Simulation summary

We ran r²SCAN on O18Pt7Sr2 (No. 2) and found that its volume dependence of the magnetic moment, ∂ln m/∂ln V is 0.05 and its bulk modulus is 137 GPa.

We ran r²SCAN on CrGeTi (No. 189) and found that its volume dependence of the magnetic moment, ∂ln m/∂ln V is 1.84 and its bulk modulus is 120 GPa.

We ran r²SCAN on Ho2FeGa8 (P4/mmm) (remark: 4f moments left out) and found that its volume dependence of the magnetic moment, ∂ln m/∂ln V is 1.70 and its bulk modulus is 81.1 GPa.

We ran r²SCAN+U on CaMoO12P3Ti (No. 161) and found that its volume dependence of the magnetic moment, ∂ln m/∂ln V is 0.07 and its bulk modulus is 126 GPa.

When MnZn2 (I41/amd) is calculated with r²SCAN, the volume dependence of the magnetic moment, ∂ln m/∂ln V is 0.85 and the bulk modulus is 88.4 GPa.

When FeRhSi2Y (No. 119) is calculated with r²SCAN, the volume dependence of the magnetic moment, ∂ln m/∂ln V is 5.15 and the bulk modulus is 133 GPa.

When AlMn3Y2 (No. 166) is calculated with r²SCAN, the volume dependence of the magnetic moment, ∂ln m/∂ln V is 0.61 and the bulk modulus is 63.6 GPa.

We ran r²SCAN on AgCo2La2 (No. 65) and found that its volume dependence of the magnetic moment, ∂ln m/∂ln V is 0.88 and its bulk modulus is 55.8 GPa.

When D019 Fe3Ga is calculated with r²SCAN, the volume dependence of the magnetic moment, ∂ln m/∂ln V is 0.65 and the bulk modulus is 152 GPa.

We ran r²SCAN+rVV10 on Te4Ti3 (No. 176) and found that its volume dependence of the magnetic moment, ∂ln m/∂ln V is 3.22 and its bulk modulus is 42.1 GPa.

We ran r²SCAN on AlFe3 (No. 71) and found that its volume dependence of the magnetic moment, ∂ln m/∂ln V is 0.63 and its bulk modulus is 155 GPa. Experiment gives AlFe3 (Fm-3m) a bulk modulus of 136 GPa (298 K, isothermal).

We ran r²SCAN on Bi7C12La21Mn8 (No. 225) and found that its volume dependence of the magnetic moment, ∂ln m/∂ln V is 1.60 and its bulk modulus is 54.8 GPa.

We ran r²SCAN on Ba3CaIr2O9 (No. 164) and found that its volume dependence of the magnetic moment, ∂ln m/∂ln V is 0.10 and its bulk modulus is 141 GPa.

When LaNi2 (No. 141) is calculated with r²SCAN, the volume dependence of the magnetic moment, ∂ln m/∂ln V is 19.7 and the bulk modulus is 89.7 GPa.

We ran r²SCAN on Ba2IrO6Ti (No. 225) and found that its volume dependence of the magnetic moment, ∂ln m/∂ln V is 0.28 and its bulk modulus is 187 GPa.

When Fe2Sc3Zr2 (No. 12) is calculated with r²SCAN, the volume dependence of the magnetic moment, ∂ln m/∂ln V is 1.91 and the bulk modulus is 72.0 GPa.

When FeIr2Zn (No. 123) is calculated with r²SCAN, the volume dependence of the magnetic moment, ∂ln m/∂ln V is 0.25 and the bulk modulus is 245 GPa.

When NiSSb (No. 31) is calculated with r²SCAN, the volume dependence of the magnetic moment, ∂ln m/∂ln V is 4.72 and the bulk modulus is 94.9 GPa.

When MgSr5 (No. 12) is calculated with r²SCAN, the volume dependence of the magnetic moment, ∂ln m/∂ln V is -0.13 and the bulk modulus is 13.4 GPa.

We ran r²SCAN on FeMo3Nb4 (No. 47) and found that its volume dependence of the magnetic moment, ∂ln m/∂ln V is 3.32 and its bulk modulus is 204 GPa.

When B2Mn2Rh5Si (No. 127) is calculated with r²SCAN, the volume dependence of the magnetic moment, ∂ln m/∂ln V is 0.32 and the bulk modulus is 233 GPa.

When Ca2CuN2 (No. 139) is calculated with r²SCAN, the volume dependence of the magnetic moment, ∂ln m/∂ln V is 1.01 and the bulk modulus is 89.1 GPa.

When Se5Ti3 (No. 2) is calculated with r²SCAN, the volume dependence of the magnetic moment, ∂ln m/∂ln V is 7.75 and the bulk modulus is 51.5 GPa.

When Cr3Fe4 (No. 139) is calculated with r²SCAN, the volume dependence of the magnetic moment, ∂ln m/∂ln V is 1.48 and the bulk modulus is 120 GPa.